Simulation summary

- ordered Sr0.5Ca0.5Sn2O5 (P1, no. 1): PBEsol electron effective mass 0.30 m_e
- CdGeSe4Zn (I-4, no. 82), under biaxial strain of -1.5% in the (001) plane: r2SCAN electron effective mass 0.16 m_e
- C3H3IN2O3 (P21/m, no. 11): r2SCAN+D4 (remark: doubtful) electron effective mass 6.83 m_e
- Si4H8N2S2 (C2/c), -3% biaxial strain in the (100) plane, other dimensions held: LDA electron effective mass 1.00 m_e
- Pb2Zn3STe4 (R3m), on the lattice of Cd2Zn3STe4: r2SCAN electron effective mass 0.63 m_e
- NbO4Sc (Cmmm, no. 65), uniaxially strained by +0.8% along [100]: LDA electron effective mass 0.78 m_e
- Al2BGaInP5 (Cm, no. 8): vdW-DF2 electron effective mass 0.38 m_e
- C12H8AgN5O3 (C2, no. 5), P = 3 GPa: r2SCAN+D3(BJ) electron effective mass 1.87 m_e
- rutile O2Sn (P42/mnm, no. 136): r2SCAN+rVV10 electron effective mass 0.22 m_e [measured: electron mass = 0.3 m_e (density-of-states)]
- Ag4Zn2TiGeS8 (C2): PBEsol electron effective mass 0.28 m_e
- ordered CdSe0.125S0.375Te0.5 (C2, no. 5): LAK electron effective mass 0.13 m_e
- ordered W0.5Mo0.5S1.5Se0.5, atomically thin sheet, uniaxial strain εyy = -1%, y in-plane and ⊥ shortest lattice vector: r2SCAN electron effective mass 0.41 m_e
- O3PbZn2 (Immm, no. 71): MGGAC electron effective mass 0.80 m_e
- GeTi3O8 (P2/m): PBEsol electron effective mass 0.78 m_e
- BAl6P2As5 (Imm2): r2SCAN electron effective mass 0.35 m_e
- TeZn (P6422, no. 181), under biaxial strain of -1.2% in the (11-20) plane: HSE06 electron effective mass 0.09 m_e [measured: unstrained TeZn (F-43m): electron mass = 0.12 m_e (average weighted mass)]